DFT results

We ran rVV10 on a sheet of monoclinic ordered InSe0.75S0.25 in Pm, no. 6 (1L nanosheet) (remark: doubtful) and found that its conduction band minimum below the vacuum level is 4.9 eV. We ran HSEsol on hexagonal ordered YAs0.5Sb0.5(11-20) surface in P63/mmc, no. 194 (4.2 Å thick layer) (remark: doubtful: this k-mesh is coarse for a metal) and found that its conduction band minimum below the vacuum level is 4.0 eV. We ran vdW-DF3-opt2 on monoclinic ordered HgSe0.2Te0.8(010) surface in Cm, no. 8 (9.1 Å thick layer) (remark: doubtful: the cells may differ in a second way, such as a distortion that only some of them made, so their differences needn't come from the stated change) and found that its conduction band minimum below the vacuum level is 4.5 eV. We ran DFT-HSE06 on orthorhombic MgCd2Se3(010) surface in Imm2, no. 44 (6.4 Å thick layer) and found that its conduction band minimum below the vacuum level is 3.7 eV. We ran DFT-HSE06 on the (001) surface of Fr5HF4 in I4/m (9.2 Å film) and found that its conduction band minimum below the vacuum level is 0.6 eV. We ran r2SCAN+rVV10 on orthorhombic Ca2MgPAs(010) surface in Cmc21, no. 36 (7.9 Å thick layer) and found that its conduction band minimum below the vacuum level is 2.0 eV. We ran DFT-PBEsol on orthorhombic IrPTe(001) surface in Pbca, no. 61 (6.1 Å thick layer) and found that its conduction band minimum below the vacuum level is 4.3 eV. When TlSe-type In0.5Ga0.5Te(100) surface in I4/mcm, no. 140 (4.1 Å thick layer) is calculated with TM, the conduction band minimum below the vacuum level is 4.4 eV. We ran WC on a sheet of GaAlSe3 and found that its conduction band minimum below the vacuum level is 4.3 eV. When the (11-20) surface of K2Hg2AsSb in P3m1 (7.0 Å film) is calculated with DFT-r2SCAN, the conduction band minimum below the vacuum level is 3.5 eV. We ran DFT-PBEsol on monoclinic Mg2Zn3S4Se(010) surface in Cm, no. 8 (3.9 Å thick layer) and found that its conduction band minimum below the vacuum level is 3.2 eV. We ran HISS on perovskite YGaO3(100) surface in Pnma, no. 62 (11.1 Å thick layer) and found that its conduction band minimum below the vacuum level is 2.7 eV.